Calculated properties

According to LAK, Rb$_2$Sn$_2$O$_5$ (P4/mmm, no. 123) has an electronic density of states near the Fermi level (within about 0.2 eV) of 0.049 states/eV per atom.
At the PBE+U level, AgV$_3$O$_8$ (P2$_1$/m, no. 11) shows a largest on-site spin moment of 0.000 μ_B.
According to DFT-PBEsol, HfSn$_2$N$_4$ (Pm, no. 6) has a theoretical band gap E$_g$ of 0.71 eV.
According to DFT-PBE, MoTe$_2$ (Pa$\bar{3}$, no. 205) has a C$_{44}$ of 32.15 GPa, a largest on-site spin moment of 1.667 μ_B, a VRH Poisson's ratio of 0.290, an isotropic aggregate V$_P$ of 4.243 km/s, a polycrystalline transverse sound velocity of 2.308 km/s and a Debye temperature from elastic constants of 259.5 K.